tetragonal Ag1 Cd1 Cu1 Se4 Si1 (#82)
functional: PBEsol
volume: 23.4 Å³/atom

tetragonal Mg2 O8 Sn5 Zn1 (#99)
functional: HSE06
calculated minimum vertical band gap: 1.746 eV

hexagonal C1 Pb1 Y2 (#194), on the lattice of Y2SnC
functional: HSE06
D(E) averaged from about 0.2 eV below to about 0.2 eV above E_F: 0.330 states/eV per atom

monoclinic I6 Mn1 Ru1 (#12)
functional: HSE06
maximum spin magnetic moment on a single atom: 4.496 μ_B